DFT results

Mg2Cd4Zn2PTe7 in R3m, middle pair
functional: HSE06
theoretical largest gap near EF: 1.773 eV
theoretical ε(lowest unoccupied) − ε(highest occupied): 0.000 eV